DFT results

[HISS] interstitial O atom in the vicinity of the a-SiO₂/a-InGaZnO₄ interface, a-InGaZnO₄ at 5.1 Å from interface 1, charge state +2: 1 O, charge state 0: 1 Ga + 1 In + 1 Zn (remark: one site in one model; shallow levels aren't counted; includes a wider rearrangement of the stack; the defect moves or rebonds away from this site; its depth differs with its charge): equilibrium charge state for E_F = E_VBM of a-InGaZnO₄ = 2 e, stable charge state with the Fermi level at the conduction band minimum of a-InGaZnO₄ = 0.00 e